First-principles data

| compound | theory | remark | interfacial energy of the grain boundary [J/m2] |
|---|---|---|---|
| (212) twin boundary in rutile SnO2 | DFT (PBEsol) | not checked against measurements | 1.211 |
| the (21-33) twin boundary in hcp Ti | DFT (PBEsol) | the same calculation in r2SCAN missed its lab check; a lower structure may exist; may depend on the cell's size; the boundary is a wide layer | 0.711 |